hydroxylated m-ZrO2(-111) at a bridging OH coverage of 4.5 nm⁻², surface Zr atom (bonded to 6 O, and to N of the adsorbate; 1.5 Å below the adsorbate-free surface's top heavy atom) beside the adsorbed product of the step O-Zr(NMe2)3* + H2O → O-Zr(NMe2)2(OH)* + HNMe2 (earlier: Zr(NMe2)4 binds at O-H and loses NMe2 as HNMe2), coverage 0.75 × 10¹⁴ cm⁻² by r2SCAN ΔSCF on r2SCAN+rVV10 geometries (remark: its lab check passed, but had no case like this; its calibration, in a metal, may not carry over; the product may have lower forms; less sure for a transition metal in a compound) => Zr 3d5/2 BE (vs. E_vac of the adsorbate-free surface, one-point calibration to experiment) 186.02 eV